Calculations on CeNi2SiGe (I4mm) with r2SCAN yield a DOS within ~0.2 eV of EF of 1.147 states/eV per atom.
Calculations on the (10-10) surface of LiCu2Sn (P63/mmc) (7.3 Å film) with PBE yield a DOS within ~0.2 eV of EF of 0.461 states/eV per atom.
With PBEsol, we obtain for a (010)-oriented film of CoMnP2 (thickness ≈ 10 Å, indices referred to the ordered cell, As substituted for the outermost P) a DOS within ~0.2 eV of EF of 0.747 states/eV per atom, a degree of spin polarisation around EF of -2.74 % and a largest local spin magnetic moment μ_spin of 2.342 μB.
Calculations on MgIn5 (P-62m) with PBE yield a DOS within ~0.2 eV of EF of 0.503 states/eV per atom.
With PBEsol, we obtain for PtNiAl2 (P21) (remark: doubtful) a DOS within ~0.2 eV of EF of 0.222 states/eV per atom.
Calculations on the (110) surface of Li2GaPTe (P4/mmm) (10.2 Å film) with PBE yield a DOS within ~0.2 eV of EF of 0.247 states/eV per atom.
Calculations on a (100)-oriented film of ordered Mg0.5Zn0.5 (film thickness ca. 8 Å, Miller–Bravais indices {11-20} in the hexagonal parent, Cd substitution at the outermost Mg positions) with AM05 yield a DOS within ~0.2 eV of EF of 0.358 states/eV per atom.
With rev-vdW-DF2, we obtain for MoReS4 (Pm) a DOS within ~0.2 eV of EF of 0.490 states/eV per atom.
With PBE, we obtain for a (001)-oriented film of CuAuSn (approximately 13 Å in thickness, {001}-oriented in the parent tetragonal frame, antimony in place of the outermost tin) (remark: doubtful) a DOS within ~0.2 eV of EF of 0.399 states/eV per atom.
With r2SCAN, we obtain for CoNiSi4(110) (C2/m) (d_slab = 10.8 Å) a DOS within ~0.2 eV of EF of 0.388 states/eV per atom.
With PBE, we obtain for TiAlAs(010) (Fdd2) (d_slab = 8.9 Å) a DOS within ~0.2 eV of EF of 0.817 states/eV per atom.
With WC, we obtain for a (0001)-oriented film of Ti3Pb (approximately 10 Å thick, with Sn on the outermost Pb sites) a DOS within ~0.2 eV of EF of 1.312 states/eV per atom, a degree of spin polarisation around EF of -2.61 % and a largest local spin magnetic moment μ_spin of 0.371 μB.
With optB86b-vdW, we obtain for Pt2Al3(0001) (P-3m1) (d_slab = 10.5 Å) a DOS within ~0.2 eV of EF of 0.184 states/eV per atom.
Calculations on RuFe2Ni (P4/mmm) with PBE yield a DOS within ~0.2 eV of EF of 1.313 states/eV per atom, a degree of spin polarisation around EF of -11.30 % and a largest local spin magnetic moment μ_spin of 2.396 μB.
With PBEsol, we obtain for IrNiSi2(110) (Pmm2) (d_slab = 4.5 Å) a DOS within ~0.2 eV of EF of 0.555 states/eV per atom.
Calculations on a (110)-oriented film of MnFePdSi (ca. 8 Å thick) with PBEsol yield a DOS within ~0.2 eV of EF of 0.723 states/eV per atom, a degree of spin polarisation around EF of 13.43 % and a largest local spin magnetic moment μ_spin of 3.543 μB.
Calculations on the (11-20) surface of TaNbN2 (P-6m2) (4.4 Å film) with LDA yield a DOS within ~0.2 eV of EF of 0.836 states/eV per atom.
Calculations on a sheet of 4Hb-TaSe2 (P63/mmc) (4 layers) with LDA yield a DOS within ~0.2 eV of EF of 0.634 states/eV per atom.
Calculations on AgPt3Au2(100) (C2) (d_slab = 9.3 Å) with rev-vdW-DF2 yield a DOS within ~0.2 eV of EF of 0.867 states/eV per atom.
Calculations on a (100) film of NiSi (about 8 Å thick) with PBEsol yield a DOS within ~0.2 eV of EF of 0.583 states/eV per atom.
Calculations on MgFe2O3 (I4/mmm) with LDA yield a DOS within ~0.2 eV of EF of 0.329 states/eV per atom, a degree of spin polarisation around EF of -99.27 % and a largest local spin magnetic moment μ_spin of 3.663 μB.
With LDA, we obtain for 2H-tantalum disulfide a DOS within ~0.2 eV of EF of 0.771 states/eV per atom.
With PBE, we obtain for MgSc2Al(110) (Fm-3m) (d_slab = 9.7 Å) a DOS within ~0.2 eV of EF of 0.956 states/eV per atom.
With PBE, we obtain for PtNiGe2(010) (P21/m) (d_slab = 3.6 Å) a DOS within ~0.2 eV of EF of 0.488 states/eV per atom.
With RPBE, we obtain for B1 cadmium oxide(001) (d_slab = 9.4 Å) a DOS within ~0.2 eV of EF of 0.060 states/eV per atom.
Calculations on a (010) film of HfZrSi2 (about 11 Å thick (on the ordered crystal's own axes), with Nb for the outermost Zr) with PBE yield a DOS within ~0.2 eV of EF of 0.671 states/eV per atom.
With r2SCAN+rVV10, we obtain for TiNbMo2(010) (Imm2) (d_slab = 8.8 Å) a DOS within ~0.2 eV of EF of 1.003 states/eV per atom.
With r2SCAN, we obtain for Sn2Si3CGe4(010) (Imm2) (d_slab = 4.0 Å) (remark: doubtful) a DOS within ~0.2 eV of EF of 0.310 states/eV per atom.
Calculations on Ti2Cu(001) (I4/mmm) (d_slab = 21.2 Å) with WC yield a DOS within ~0.2 eV of EF of 1.185 states/eV per atom.
With LDA, we obtain for Pd3Zn(0001) (P63/mmc) (d_slab = 6.8 Å) a DOS within ~0.2 eV of EF of 1.176 states/eV per atom.
With PBEsol, we obtain for TiTaC(11-20) (P3m1) (d_slab = 7.6 Å) a DOS within ~0.2 eV of EF of 0.759 states/eV per atom.
Calculations on a (101)-oriented film of MoNi (around 11 Å thick, {111} surface in the parent cubic setting, substitutional Pt on the outermost Ni sites) with LDA yield a DOS within ~0.2 eV of EF of 1.047 states/eV per atom.